DFT results

Ti impurity at the Σ7 (321)[$\bar{1}$11] symmetric tilt grain boundary of face-centered cubic Ir, most stable site, solute coverage of 1 atom per 0.83 nm² / DFT-r2SCAN / shortest Ti-Ir distance from the solute: 2.62 Å / Bader charge of the Ti solute: 1.63 e / Voronoi volume of the Ti solute: 15.2 Å³